Mo3 S8 Zr1 [Imm2, #44], point defect P$_{S}$ (site 2 of 4), 1 in 16; HSE06+D3(BJ); electronic density of states near the Fermi level (within about 0.4 eV) 0.222 states/eV per atom
D019 yttrium trialuminide [P6$_3$/mmc, #194], point defect Si$_{Al}$, 1 in 18; LDA (remark: doubtful: it includes the strain energy of another functional's geometry); substitutional energy -0.23 eV
Ca4PbGeO8 [Cmmm]; HSE06; calculated band gap E$_g$ 3.51 eV
C4 Nb1 Ta2 V1 [R3m, #160]; TM; electronic density of states near the Fermi level (within about 0.4 eV) 0.399 states/eV per atom
Be1 S2 Zn1 [Pna2$_1$, #33]; HISS; calculated minimum vertical band gap 5.182 eV; reciprocal of the direction-averaged inverse hole effective mass 0.548 m₀
Mn4 P2 U1 [P4$_2$/mnm, #136], (100) surface, 3.5 Å film; PBEsol (remark: doubtful); magnetization M 0.72 μB/atom
YCu4Zn2 [I4/mmm]; N12 (remark: doubtful: it includes the strain energy of another functional's geometry); ΔH$_f$ -0.21 eV per atom
ordered Mg$_{0.375}$Cd$_{0.25}$Zn$_{0.375}$S [Pm, #6], point defect In$_{Mg}$ (site 3 of 3), 1 in 6; PBEsol; substitutional energy 2.83 eV
Al1 Be1 Ga1 Te4 [I$\bar{4}$, #82], neutral point defect Al$_{Ga}$, 35-atom cell, from the pure elements; r²SCAN-L (remark: doubtful: it includes the strain energy of another functional's geometry); energy of formation -0.38 eV
Br6 Cs2 Mg1 Sr1 [Fm$\bar{3}$m, #225]; MACE-MPA-0+D3(BJ) (machine-learned potential); B$_0$ 23 GPa
Fe6 Ge6 U1 [P6/mmm, #191], point defect Si$_{Ge}$ (site 3 of 3), 16.7% Si; HSE06; electronic density of states near the Fermi level (within about 0.4 eV) 0.296 states/eV per atom; spin polarisation near the Fermi level -8.44 %; net spin magnetisation per cell 17.7 μB; largest single-site spin moment (m$_{max}$) 2.922 μB
P1 Ru1 Sr1 [P4/nmm, #129], neutral point defect Ru$_{i}$, 24-atom cell, from the pure elements; r2SCAN; energy of formation 1.70 eV
BaMg2Ag2Ga2 [R-3m], (10-11) surface, 11.6 Å film; optB88-vdW (remark: doubtful); electronic density of states near the Fermi level (within about 0.2 eV) 0.431 states/eV per atom
ordered Hf$_{0.25}$Zr$_{0.75}$Bi [Pmmn, #59], neutral point defect Zr$_{Hf}$, 32-atom cell; r2SCAN; electronic density of states near the Fermi level (within about 0.4 eV) 0.549 states/eV per atom
Au3 Bi2 In2 [C2/m, #12]; r2SCAN; electronic density of states near the Fermi level (within about 0.2 eV) 0.380 states/eV per atom
5H-CaAlSi, point defect Cd$_{Ca}$ (site 3 of 3), 1 in 15; HSE06; electronic density of states near the Fermi level (within about 0.4 eV) 0.246 states/eV per atom